Formula & Space group & Theory & V/N [Å³ per atom] \\
\hline
YBa & P$\bar{6}$m2, #187 & HSEsol & 41.5 \\
Co4Ti3Al & Im-3m & PBEsol & 12.3 \\